r2SCAN run on VBO4 (I-4) finished: average Bader charge of V = 2.35 e, average Bader charge of B = 2.46 e, average Bader charge of O = -1.20 e
r2SCAN run on hexagonal Zr5Ga (P-62m, No. 189) finished: average Bader charge of Zr = 0.25 e, average Bader charge of Ga = -1.23 e
r2SCAN run on hexagonal Ca2Au3In6 (P-62m, No. 189) finished: average Bader charge of Ca = 1.48 e, average Bader charge of Au = -1.27 e, average Bader charge of In = 0.14 e
r²SCAN+rVV10 run on rhombohedral ordered Cs2AuBr0.75Cl0.25 (R-3m, No. 166) finished: average Bader charge of Cs = 0.81 e, average Bader charge of Au = -0.78 e, average Bader charge of Br = -0.83 e, average Bader charge of Cl = -0.86 e
r²SCAN+U run on trigonal Ra3CoNb2O9 (P-3m1, No. 164) finished: average Bader charge of Ra = 1.63 e, average Bader charge of Co = 1.43 e, average Bader charge of Nb = 2.78 e, average Bader charge of O = -1.32 e
r2SCAN run on orthorhombic NiRhGe2 (Pmc2_1, No. 26) finished: average Bader charge of Ni = -0.13 e, average Bader charge of Rh = -0.44 e, average Bader charge of Ge = 0.29 e
r2SCAN run on rhombohedral Zn3Ga4 (R-3, No. 148) finished: average Bader charge of Zn = 0.06 e, average Bader charge of Ga = -0.05 e
r2SCAN run on Cs2ZnSn (Cmcm) finished: average Bader charge of Cs = 0.67 e, average Bader charge of Zn = -0.27 e, average Bader charge of Sn = -1.07 e